Simulation summary

compound & space group & system & functional & remark & result \\
\hline
AgBa$_{2}$LiP$_{2}$ & #187 & - & N12 & doubtful: it includes the strain energy of another functional's geometry & heat of formation -0.7 eV per atom \\
AgYS$_{2}$ & #10 & - & SevenNet-0 (machine-learned potential) & - & compression modulus 49 GPa \\
A15 Nb3Al & Pm-3n & Zn substituting for Nb, 1 in 24 & PBEsol & - & DOS within ~0.4 eV of E$_{F}$ 1.049 states/eV per atom \\
La$_{4}$SbP$_{2}$Se & #10 & neutral Sb on the Se site (Sb$_{Se}$), supercell size: 32 atoms, reference: pure elements & PET-OMAD-S (machine-learned potential) & - & energy of formation 2.0 eV \\
TlFeBr4 & Pnna & - & HISS & not the ground state & magnetic moment per atom 0.8 Bohr magnetons per atom \\
Ti$_{4}$LaCa$_{3}$O$_{12}$ & #6 & Hf incorporated on the Ti sublattice (Hf$_{Ti}$) (site 2 of 2), 1 of 8 replaced & HSE06 & doubtful: it includes the strain energy of another functional's geometry & substitutional energy -0.5 eV \\
PtSn$_{4}$S$_{10}$ & #164 & - & r2SCAN+D3(BJ) & - & a 3.634 Å; c-axis lattice parameter 28.97 Å \\
NaBa3SbO6 & R-3c & neutral Na-on-Sb antisite, 44-atom cell, from the pure elements & HSE06 & doubtful: it includes the strain energy of another functional's geometry & energy of formation 9.0 eV \\
calcium fluorotitanate (CaTiF$_{6}$) & #12 & (100) surface, t$_{film}$ = 4.1 Å & HSEsol & - & computed smallest direct gap 6.830 eV \\
PtMn$_{3}$Nb$_{2}$ & #166 & - & PBEsol+DMFT & - & largest persistent d-electron local moment in the paramagnet 0.585 μB; largest instantaneous d-shell moment m$_{inst}$ 2.115 μB \\
Zn$_{5}$Te$_{3}$Se$_{2}$ & #5 & - & PET-MAD-S 1.6 (machine-learned potential) & - & average volume per atom 26 Å³ per atom \\
Sn$_{2}$Hf$_{3}$S$_{5}$Se$_{5}$ & #156 & - & r²SCAN & - & computed widest DOS gap near the Fermi level E$_{F}$ 0.646 eV; computed energy separation between the highest filled and lowest empty states 0.646 eV \\
Ta$_{4}$Zr$_{3}$C$_{7}$ & #12 & Sc incorporated on the Zr sublattice (Sc$_{Zr}$) (site 1 of 2), 1 of 9 replaced & PET-OMAD-S (machine-learned potential) & - & substitutional energy 0.2 eV \\
Sn$_{2}$MgAs$_{2}$ & #166 & - & MACE-MPA-0 (machine-learned potential) & without LO-TO splitting & maximum zone-center phonon frequency (no LO-TO splitting) 175 cm-1 \\
Pd$_{2}$Pt$_{3}$Fe$_{4}$ & #12 & - & PBEsol+DMFT & - & largest persistent d-electron local moment in the paramagnet 2.776 μB; largest instantaneous d-shell moment m$_{inst}$ 2.937 μB \\
HfInAgS$_{4}$ & #74 & neutral Ag on the Hf site (Ag$_{Hf}$), supercell size: 56 atoms, reference: pure elements & MS-B86bl & doubtful: it includes the strain energy of another functional's geometry & energy of formation 6.2 eV \\
ordered SrYCuSe0.5S0.5Te2 & Amm2, orthorhombic & - & rSCAN & doubtful: it includes the strain energy of another functional's geometry & heat of formation -1.6 eV per atom \\
ZnHgMg$_{2}$S$_{4}$ & #156 & - & PET-MAD-S 1.6+D3(BJ) (machine-learned potential) & without LO-TO splitting & maximum zone-center phonon frequency (no LO-TO splitting) 388 cm-1 \\
RuNiCo$_{6}$Rh$_{4}$ & #2 & - & r²SCAN & doubtful & compression modulus 222 GPa \\
GaMnInF$_{6}$ & #149 & neutral H interstitial (H$_{i}$), supercell size: 27 atoms, reference: pure elements & OFR2 & doubtful: it includes the strain energy of another functional's geometry & energy of formation 1.7 eV \\
Mo$_{6}$Ti$_{7}$Hf & #6 & - & PBEsol & - & DOS within ~0.4 eV of E$_{F}$ 1.455 states/eV per atom; energy relative to the composition-weighted average of Ti$_{4}$Mo$_{3}$ and Hf$_{4}$Mo$_{3}$ in their R$\bar{3}$m forms 1.668 meV/atom \\
L10 IrNb & - & - & HSEsol & - & DOS within ~0.4 eV of E$_{F}$ 0.667 states/eV per atom \\
Pt3Ag5 & R-3m & neutral H interstitial, 32-atom cell, Pt-rich & WC & doubtful: it includes the strain energy of another functional's geometry & energy of formation -0.4 eV \\
Sn$_{6}$Co$_{6}$Ti(10$\bar{1}$1) slab & #191 & t$_{film}$ = 4.0 Å & PBEsol & - & avg. NN distance r$_{NN}$ 2.468 Å; film thickness (nucleus to nucleus) 4.138 Å; minimum atomic pair distance r$_{min}$ 2.285 Å \\
Cs2AgCl7 & I4/mmm & (010) surface, 3.8 Å film & HSE06 & - & avg. NN distance r$_{NN}$ 2.523 Å; film thickness (nucleus to nucleus) 3.230 Å; minimum atomic pair distance r$_{min}$ 2.274 Å \\
HgPbBaO$_{2}$Br$_{2}$ & #8 & - & MS-PBEl & doubtful: it includes the strain energy of another functional's geometry & heat of formation -1.4 eV per atom \\
dimanganese arsenide (Mn$_{2}$As) & #216 & (110) surface, t$_{film}$ = 9.7 Å & PBEsol+DMFT & - & largest persistent d-electron local moment in the paramagnet 3.224 μB; largest instantaneous d-shell moment m$_{inst}$ 3.462 μB \\
Hf2TiNi4Ge4 & Immm & neutral Ti-on-Ni antisite, 33-atom cell & HSEsol & - & DOS within ~0.4 eV of E$_{F}$ 0.357 states/eV per atom \\
Ga$_{4}$Au$_{7}$Y$_{3}$ & #2 & Hg incorporated on the Ga sublattice (Hg$_{Ga}$) (5-fold site), 1 of 8 replaced & r²SCAN & - & substitutional energy 0.9 eV \\
Ga$_{2}$Cu$_{3}$Au$_{6}$(100) slab & #2 & t$_{film}$ = 4.6 Å & r²SCAN & doubtful & electron work function 4.8 eV \\
Ca$_{3}$SO$_{5}$ & #44 & - & HISS & - & average electron effective mass 0.56 mₑ \\
Zr$_{2}$Hf & #189 & - & LAK & - & DOS within ~0.4 eV of E$_{F}$ 0.865 states/eV per atom \\